Simulation summary

- Sc2ZrIr9 (P4/mmm), neutral N interstitial, 24-atom cell, from the pure elements: PET-OMat-S (machine-learned potential) ΔE_f 0.88 eV
- monoclinic Ba4PdSeI2 (P2/m, No. 10), Se_Pd^0 center, 32-atom cell, from the pure elements: PET-OMat-S (machine-learned potential) ΔE_f -2.91 eV
- OsClBr3 (Cc), neutral Os vacancy, 30-atom cell, from the pure elements: rVV10 ΔE_f 0.98 eV
- W3MoO8 (Cm), neutral W vacancy (site 1 of 3), 36-atom cell, from the pure elements: PBEsol ΔE_f 0.82 eV
- SnSi5Ge6 (P2), neutral Sn-on-Ge antisite (next to 4 Si), 24-atom cell, from the pure elements: SOGGA11 ΔE_f 0.43 eV
- triclinic CaRhAl11 (P-1, No. 2), V_Al^0 center (next to 8 Al and 2 Rh), 26-atom cell, from the pure elements: SevenNet-l3i5 (machine-learned potential) ΔE_f 0.23 eV
- orthorhombic Cs2ZrSe3 (Cmcm, No. 63), V_Se^0 center (6-fold site), 24-atom cell, from the pure elements: PBEsol ΔE_f 3.38 eV
- monoclinic Ga2AlBAs4 (Cm, No. 8), V_As^0 center (site 4 of 4), 48-atom cell, from the pure elements: MACE-MPA-0 (machine-learned potential) ΔE_f 2.57 eV
- trigonal HfTi2C2N (P3m1, No. 156), V_C^0 center (next to 6 Ti), 54-atom cell, from the pure elements: PET-MAD-S 1.6 (machine-learned potential) ΔE_f 1.48 eV
- tetragonal SrPt4Ga2 (P4_2/mnm, No. 136), B_i^0 center, 28-atom cell, from the pure elements: PET-OMAD-S (machine-learned potential) ΔE_f 0.83 eV
- monoclinic LiLa2ReO6 (P2_1/c, No. 14), Li_La^0 center, 40-atom cell, from the pure elements: PBEsol ΔE_f 3.36 eV
- rhombohedral W5Mo2 (R-3m, No. 166), V_W^0 center (next to 4 Mo and 4 W), 28-atom cell, W-rich: PET-OMat-S (machine-learned potential) ΔE_f 3.13 eV
- tetragonal RuRh6Pd (P4/mmm, No. 123), Rh_Pd^0 center, 32-atom cell, from the pure elements: MACE-MPA-0 (machine-learned potential) ΔE_f -0.13 eV
- monoclinic In6N3PAs2 (Cm, No. 8), In_As^0 center (site 2 of 2), 36-atom cell, from the pure elements: optB88-vdW (remark: doubtful: it includes the strain energy of another functional's geometry) ΔE_f 1.87 eV
- cubic VNi3Se4 (P-43m, No. 215), N_i^0 center, 32-atom cell, from the pure elements: LDA (remark: doubtful: it includes the strain energy of another functional's geometry) ΔE_f 0.43 eV
- trigonal Y2Pt3PdGa2 (P3m1, No. 156), Ga_i^0 center, 32-atom cell, from the pure elements: r2SCAN+rVV10 (remark: doubtful: it includes the strain energy of another functional's geometry) ΔE_f -0.06 eV